Computed values

According to AM05, LuScH₂O₂Se₂ (space group Pm, monoclinic) (remark: doubtful: it includes the strain energy of another functional's geometry) has an energy of mixing from LuHOSe and ScHOSe in the P21/m structure of 5.649 meV/atom.